crystal  system  method  remark  transition-state Rh–C bond length for the bond being broken [Å]  net Bader charge of the adsorbate at the transition state [e]  zero-point vibrational energy correction to the forward reaction barrier [eV]
reaction Rh(CH2CHCHCH2)(Cp)* → Rh(Cp)* + CH2CHCHCH2* on Rh(211) precovered with 7.3 CO per nm²  slab cell with a surface area of 1.78 nm²  rev-vdW-DF2  the saddle has no imaginary mode on a rigid slab; a lower path may have been missed  3.42  0.65  0.01